gaseous MoCl4(PMe3), name: tetrachloro(trimethylphosphine)molybdenum by ωB97M-V//ωB97X-D3(BJ) -> ground-state multiplicity 3
argutite (GeO2), In(Ge), in the growth that favours it most, with chemical potentials relative to the elements of -3.03 eV for In and -3.25 eV for Ge by r2SCAN with HSE06 band edges + a polaron self-interaction correction (remark: not checked against measurements) -> charge-state 0 formation energy (EF at the VB maximum) 2.96 eV
Mg at the Cu(111)/Ta2N(0001) coincidence interface (trigonal Ta2N, Ta-terminated), one solute atom per 0.72 nm², matched at 13:9 surface cells, rotated by 13.9°, Ta2N strained by -1.2% and -1.2% by r2SCAN (remark: not checked against measurements; an idealized interface, with no sites tried inside the Ta2N; the conductor would break within itself first) -> E_seg,FS (solute, bulk Cu substitutional site to Ta2N fracture surface, negative if bound) -0.46 eV
isolated system of one neutral titanium atom and one neutral gold atom, lowest electronic state found, head-on collision, by centre-of-mass energy by scalar-relativistic r2SCAN (remark: not checked against measurements; r2SCAN's free Ti atom has a configuration that isn't the lowest in CCSD(T)) -> minimum internuclear distance at a collision energy of 1 eV 1.837 Å, minimum internuclear distance at a collision energy of 3 eV 1.750 Å, minimum internuclear distance at a collision energy of 10 eV 1.575 Å, minimum internuclear distance at a collision energy of 30 eV 1.354 Å, minimum internuclear distance at a collision energy of 100 eV 1.094 Å
an isolated pair of neutral Si and Br atoms, lowest electronic state found by scalar-relativistic r2SCAN -> ε_HOMO(R = 1.8 Å) -3.58 eV, ε_HOMO(R = 2 Å) -4.02 eV
HfCp2Cl2 adsorbed on 4H-SiC(0001), with one OH on each top Si atom, coverage 1.02 per nm², intact by r2SCAN+rVV10 (remark: an idealized termination) -> shortest donor-H-to-acceptor distance in O-H···Cl hydrogen bonds from the surface 2.54 Å, largest Hf-C bond length change, adsorbed minus free molecule -0.033 Å, largest Hf-Cl bond length change, adsorbed minus free molecule 0.024 Å, maximum change in C–C bond length upon adsorption 0.012 Å
phosphosilicate glass (PSG) with P:Si = 1:8 (Si32P4O74 model), one Xe atom, at one cell's lowest site, centred 3.23 Å from the nearest atom of the undisturbed glass, closest contact Xe to O 3.30 Å by rev-vdW-DF2 on r2SCAN+rVV10 geometries (remark: not checked against measurements; the glass is a bond-switching model) -> gas insertion energy E_ins (w.r.t. the free gas, negative for binding) -0.25 eV
hexagonal wurtzite Al0.67Sc0.33N with a cation-site Mg fraction of 4.17% and an anion-site O fraction of 4.17%, stress-free, one quasi-random Al30Sc16Mg2N46O2 cell by LDA (remark: the same calculation in r2SCAN+rVV10 missed its lab check) -> high-frequency dielectric constant perpendicular to the c axis 5.30, electronic dielectric constant along [0001] 5.61